DFT results

We ran r2SCAN on Zr2O (#164) and found that its shear modulus G is 96 GPa and its E is 242 GPa.